- tetragonal Cu₃ZnPo₄ in I-42m: r²SCAN+rVV10 minimum plasma energy over polarizations 3.96 eV, ratio of the two largest principal plasma energies (smaller/larger) 0.91, solar absorptance of a flat surface 44 %, visible light transmittance of a film 10 nm thick 83 %, Q_LSP (−ε′/ε″) at 633 nm 1.46, reflectance R at λ = 633 nm 60 %
- triclinic ordered TlAgHg₀.₅Zn₁.₅As₂Se₆ in P1: r2SCAN density 5.47 g/cm³, E_compound − E_competing phases 43 meV atom⁻¹, cohesive energy (E_coh) 2.71 eV/atom
- MnSiO₃ clinopyroxene: HSE06, on the structure from r²SCAN+U, of the electrons alone, at long wavelengths optical birefringence 0.032, refractive index 1.738 [experiment: MnSiO3 (rhodonite, P-1): size of the birefringence 0.013 (single crystal, at 589 nm), refractive index 1.733 (at 589 nm)]
- orthorhombic Ta₄CoSi in Cmmm: r2SCAN bulk modulus K 232 GPa
- rhombohedral HfZr₂As₂Te₂ in R-3m: r2SCAN transport spin polarisation Pt (negative for minority spin) 0.00 %, ħω_p (minimum over directions) 1.22 eV, maximum directional plasma frequency ωp,max 3.64 eV, resistivity × mean free path (ρλ) 27.3 10⁻¹⁶ Ω m², ρ0λ along the optimal transport axis 19.4 10⁻¹⁶ Ω m², ρλ along the worst axis 143.8 10⁻¹⁶ Ω m²
- cubic KBaYWO₆ in F-43m: HSE06 calculated Eg (direct) 3.98 eV
- skutterudite-type NiP₃: r²SCAN with the coupling to phonons γ (r2SCAN, with SOC correction if any) 7.39 mJ/(mol K²)
- fergusonite YNbO₄ in C2/c: r²SCAN+rVV10 total magnetic moment per atom 0.00 Bohr magnetons per atom
- (11-20)-oriented hexagonal Sr₃Mg₆Sn₂Si₃ surface in P6₃/m: r2SCAN γ_surf 0.71 J m-2
- triclinic La₄As₂O₄S₅ in P1: r²SCAN+rVV10 total magnetic moment per atom 0.00 Bohr magnetons per atom
- cubic KBaBiCdO₆ in F-43m: G₀W₀@r²SCAN G0W0 band narrowing at the Fermi level (r2SCAN starting point) 14 %, r2SCAN+G0W0 occupied QP bandwidth 7.57 eV, G0W0 quasiparticle weight at the Fermi level (r2SCAN starting point) 0.48
- monoclinic InGa₂Se₃S in Cc, no spin: r²SCAN+rVV10 average volume per atom 25.8 Å³/atom
- triclinic Sn₁₇Te₇S₂₄Cl₂₀ in P1: HSE06 calculated electronic band gap 0.34 eV
- (110)-oriented tetragonal YZr₂N₃ surface in I4/mmm: r2SCAN γ_surf 1.29 J m-2
- Ho3Fe6Cu2Sn4 in P63mc: PBEsol (remark: 4f moments left out) largest local moment 2.09 Bohr magnetons, magnetisation μ0M 0.00 T, absolute value of the spin polarization at EF 0.00 %, FM stabilisation energy against the most favourable competing order -7 meV per magnetic atom
- triclinic ordered W₀.₅Mo₀.₅O₂H in P-1: r²SCAN+U bulk modulus K 106 GPa
- orthorhombic In₄Se₃ in Pnnm: r²SCAN+rVV10 density 5.96 g/cm³, E_compound − E_competing phases 9 meV atom⁻¹, cohesive energy (E_coh) 3.22 eV/atom
- tetragonal TiTc₂Se in P4/nmm: r2SCAN density 7.91 g/cm³, E_compound − E_competing phases 166 meV atom⁻¹, cohesive energy (E_coh) 5.44 eV/atom, N(EF) 0.52 per eV per atom
- monoclinic KAgTa₂Si₄O₁₄ in Pc: r2SCAN density 4.64 g/cm³, E_compound − E_competing phases 14 meV atom⁻¹, cohesive energy (E_coh) 6.37 eV/atom
- monoclinic CdTe₃ in C2/c, temperature: 600, bands: hse06, carriers: holes, doping: 19: AMSET without the carriers' screening of phonons (r²SCAN's bands fitted to HSE06's, with spin-orbit coupling) S (AMSET, p = 10¹⁹ cm⁻³, T = 600 K) 318 μV/K, maximum p-type power factor at 600 K from AMSET 14.9 μW/(cm K²), AMSET best-axis power factor S²σ at optimal hole doping at 600 K 16.2 μW/(cm K²), AMSET p-type PF_best/PF_worst at 600 K and the optimal doping for the best axis 1.2, ZT_max (p-type, T = 600 K, κph assumed) 0.66
- (102)-oriented orthorhombic SrZnO₂ surface in Pnma: r²SCAN+rVV10 γ_surf 1.35 J m-2
- tetragonal IrPd₄ZnGe in P4/mmm: r2SCAN (remark: the magnetic order is undecided) largest local moment 0.69 Bohr magnetons, magnetisation μ0M 0.15 T, absolute value of the spin polarization at EF 26 %, FM stabilisation energy against the most favourable competing order 4 meV per magnetic atom
- Th2SnGeTe2 in Pmm2: r2SCAN bulk modulus K 78 GPa
- monoclinic MnSiP₅ in C2/m: r2SCAN elastic shear modulus 116 GPa, Young's modulus 271 GPa